Calculated properties

At the WC level, the (100) face of Rh₄InSn₆ in I-42m (10.3-Å-thick slab) shows a density of electronic states g(E) within roughly 0.2 eV on either side of the Fermi level of 0.453 states/eV per atom.

At the HSE06 level, the (11-20) face of RuCo₂PtAl₄ in R-3m (8.3-Å-thick slab) (remark: doubtful) shows a density of electronic states g(E) within roughly 0.2 eV on either side of the Fermi level of 0.300 states/eV per atom.

At the LDA level, the (110) face of HfTaMn₂ in P4/mmm (6.5-Å-thick slab) shows a density of electronic states g(E) within roughly 0.2 eV on either side of the Fermi level of 1.187 states/eV per atom, a spin polarisation near the Fermi level of -42.96 % and a largest local spin magnetic moment μ_spin of 1.550 μ_B.

According to AM05, the (110) surface of Rh5Cu in C2/m (10.2 Å film) has a density of electronic states g(E) within roughly 0.2 eV on either side of the Fermi level of 1.737 states/eV per atom.

According to vdW-DF-cx, the (110) surface of CaAuIn2 in Cmcm (8.4 Å film) has a density of electronic states g(E) within roughly 0.2 eV on either side of the Fermi level of 0.457 states/eV per atom.

At the r²SCAN level, the (100) face of TiPtPdAu in I-4m2 (3.9-Å-thick slab) shows a density of electronic states g(E) within roughly 0.2 eV on either side of the Fermi level of 0.908 states/eV per atom.

At the PBEsol level, Bi₂AsTe in R-3m (remark: doubtful) shows a density of electronic states g(E) within roughly 0.2 eV on either side of the Fermi level of 0.578 states/eV per atom and an average Fermi velocity of 9.424 10⁵ m/s.

At the r²SCAN level, the (0001) face of TaW₂Mo₂ in R-3m (13.7-Å-thick slab) shows a density of electronic states g(E) within roughly 0.2 eV on either side of the Fermi level of 0.707 states/eV per atom.

At the r²SCAN level, the (010) face of Mg₄La₂IrRh in Amm2 (4.1-Å-thick slab) (remark: doubtful) shows a density of electronic states g(E) within roughly 0.2 eV on either side of the Fermi level of 0.613 states/eV per atom.

At the HSE06 level, a film, in (110) orientation, of MgZrPd₂ (t ≈ 9 Å, outermost Mg atoms replaced with Zn) (remark: doubtful) shows a density of electronic states g(E) within roughly 0.2 eV on either side of the Fermi level of 0.535 states/eV per atom.

At the PBEsol level, the (110) face of Ca₅AuZn₄ in P4/mmm (10.2-Å-thick slab) shows a density of electronic states g(E) within roughly 0.2 eV on either side of the Fermi level of 0.843 states/eV per atom.

According to PBEsol, Nb₂Fe in I4/mmm has a density of electronic states g(E) within roughly 0.2 eV on either side of the Fermi level of 0.862 states/eV per atom, an average Fermi velocity of 3.831 10⁵ m/s, a spin polarisation near the Fermi level of 33.10 %, a G_VRH of 43.47 GPa, an isotropic Young's modulus in the Voigt–Reuss–Hill (VRH) scheme of 121.6 GPa and a single-crystal elastic constant C11 of 259.2 GPa.

At the SOGGA level, a film, in (110) orientation, of CaLaPdAu (around 10 Å in thickness) shows a density of electronic states g(E) within roughly 0.2 eV on either side of the Fermi level of 0.802 states/eV per atom.

According to AM05, the (110) face of Ti₄TaAl₅ in P4/mmm (7.9-Å-thick slab) has a density of electronic states g(E) within roughly 0.2 eV on either side of the Fermi level of 0.953 states/eV per atom.

According to r2SCAN+rVV10, the (110) face of MoRu₂Ni₂ in I4mm (3.7-Å-thick slab) has a density of electronic states g(E) within roughly 0.2 eV on either side of the Fermi level of 1.349 states/eV per atom.

According to HSE06, the (101) surface of Ti3Ru2 in P4/mmm (9.0 Å film) has a density of electronic states g(E) within roughly 0.2 eV on either side of the Fermi level of 0.405 states/eV per atom.

At the HSEsol level, the (110) face of Co₂Ni₃ in I4/mmm (5.2-Å-thick slab) (remark: doubtful: the run may have ended in a false, metastable or unconverged electronic or spin state) shows a density of electronic states g(E) within roughly 0.2 eV on either side of the Fermi level of 0.163 states/eV per atom, a spin polarisation near the Fermi level of 37.75 % and a largest local spin magnetic moment μ_spin of 2.263 μ_B.

According to PBEsol, the (010) face of HfZr₃Nb in P-1 (21.0-Å-thick slab) has a density of electronic states g(E) within roughly 0.2 eV on either side of the Fermi level of 1.340 states/eV per atom.

At the r2SCAN+rVV10 level, the (11-20) face of CoNiCuAl₂ in P3m1 (3.9-Å-thick slab) shows a density of electronic states g(E) within roughly 0.2 eV on either side of the Fermi level of 0.674 states/eV per atom.

At the PBEsol level, Ca2AgGaN in P21/m shows a density of electronic states g(E) within roughly 0.2 eV on either side of the Fermi level of 0.339 states/eV per atom.

At the HSE12s level, a (11-20) film of BaLa3 (about 11 Å thick, with Ca for the outermost Ba) shows a density of electronic states g(E) within roughly 0.2 eV on either side of the Fermi level of 1.356 states/eV per atom.

According to BEEF-vdW, a sheet of TiMnS4 in P2/m (2 layers) has a density of electronic states g(E) within roughly 0.2 eV on either side of the Fermi level of 0.177 states/eV per atom, a spin polarisation near the Fermi level of -37.59 % and a largest local spin magnetic moment μ_spin of 2.858 μ_B.

According to r2SCAN+rVV10, the (100) face of MnPtCu₂ in I4/mmm (7.4-Å-thick slab) has a density of electronic states g(E) within roughly 0.2 eV on either side of the Fermi level of 0.347 states/eV per atom, a spin polarisation near the Fermi level of -25.62 % and a largest local spin magnetic moment μ_spin of 4.359 μ_B.

At the HSE06 level, TiNbPdZn in P4mm shows a density of electronic states g(E) within roughly 0.2 eV on either side of the Fermi level of 0.551 states/eV per atom and an average Fermi velocity of 3.023 10⁵ m/s.